First-principles data

1. bare TiN(100) surface, Mo(C6H6)2 adsorbed, at a gas pressure of 10 Pa, in a 1.16 nm² simulation cell: transition-state theory on optB88-vdW//r²SCAN+rVV10 (remark: not checked against measurements; a structure isn't fully relaxed) log10(equilibrium coverage) of the molecularly adsorbed species at 250 °C, as a fraction of sites and with reactions neglected -4.4
2. hexagonal GeO2, point defect Cu_i: r²SCAN Bader charge on Cu for defect charge state q = +2 1.24 e, Bader charge on Cu for defect charge state q = +1 0.72 e
3. freestanding Al2O3 thin film with (001) surfaces and 6 cation layers derived from the bulk θ structure (C2/m), 11.8 × 2.9 × 5.6 Å cell setting, 2×1 lateral supercell, uptake of 1 NH3 per 34 Å² of each surface: r²SCAN+rVV10 (remark: not checked against measurements) interlayer spacing between cation layers 1 and 2 (numbered from the surface, averaged over both faces) 2.618 Å, interlayer spacing between cation layers 2 and 3 (numbered from the surface, averaged over both faces) 2.839 Å, interlayer spacing between cation layers 3 and 4 (numbered from the surface, averaged over both faces) 2.605 Å
4. amorphous In-Ga-Zn oxide (In:Ga:Zn = 5:1:6), O atom (bonded to 1 In, 1 Ga and 2 Zn; 3.28 Å from the defect) at interstitial H (charge -1; as H on metal; nearest metals Zn at 1.6 Å, Zn at 1.7 Å, In at 2.7 Å, In at 3.4 Å and Ga at 3.6 Å): HSE06 on r²SCAN geometries (remark: such values missed their lab check; a learned potential made the glass; usually not the lowest form at this charge; includes a lasting rearrangement of the glass) C_Q (e²qQ/h) of ¹⁷O 3.95 MHz
5. a Si dangling bond (backed by two O and one Si) near the interface of SiO2 on Si(110), 1.4 Å into the amorphous SiO2 from interface 1, total charge -1, reaction: Si-H + H in a bond of the channel → bare Si + H2: HISS (remark: one path at one site in one model; the bonds that change differ from those named; the products have a lower arrangement; the same calculation in HSE06 missed its lab check) energy of the final state relative to the neutral dangling bond alone, H2 in the gas and an electron at the conduction edge of Si 0.97 eV
6. short-circuited CoSi2(001)/Hf0.5Zr0.5O2(001)/CoSi2(001) capacitor with a ferroelectric Pca2_1 film and Si-terminated electrodes, 16 cation planes across the film, ordered alloy configuration, misfit taken up by straining the fluorite-type CoSi2, abrupt single-domain approximation, P measured from cubic fluorite: LDA on r²SCAN+rVV10 geometries (remark: the same calculation in HSE06 missed its lab check; the electrode is strained by up to 5.1%) electron barrier height for polarization directed away from the interface 1.22 eV, electron injection barrier at the electrode to which the polarization points 1.21 eV, hole Schottky barrier height with polarization pointing away from the interface 2.75 eV, φBp at the interface where P points from the film into the electrode 2.75 eV
7. alpha-quartz O2Si, V_O-Mg_Si complex, charge -1, spin 1/2, about C1 symmetry, nucleus: Si with 3 O at 1.61 to 1.62 Å, with the most spin: r²SCAN on HSE06 geometries (remark: the isotropic part lacks core polarization) Fermi-contact hyperfine coupling a for silicon-29 -1001 MHz, b(²⁹Si) (A∥ = a + 2b) -53.4 MHz
8. a-SiCN:H with 39 at.% H (modeled as Si36N22C28H54), one NH3 molecule: PBE0-D3(BJ) on r²SCAN+rVV10 geometries (remark: not checked against measurements; the glass is a bond-switching model) incorporation energy at the lowest-energy site (relative to the isolated gas species, negative if bound, median of 5 supercells) -0.60 eV